First-principles data

| crystal | case | theory | remark | quadrupole coupling C_Q of ⁷¹Ga [MHz] |
|---|---|---|---|---|
| amorphous InGaZnO4 of low density (4.75 g/cm³) | Ga atom (bonded to 4 O at 1.81 to 1.87 Å), defect-free, quenched sample 7 | HSE06 on r2SCAN geometries | such values missed their lab check; a learned potential made the glass | -12.8 |